First-principles data

At the r2SCAN+rVV10 level, Ba2PbHfO6 (P4/mmm) shows an electron effective mass of 0.21 electron masses.
At the mBJ level, disilicon dinitride oxide (No. 36) ((010) plane strained biaxially by +2.4%) shows an electron effective mass of 0.47 electron masses.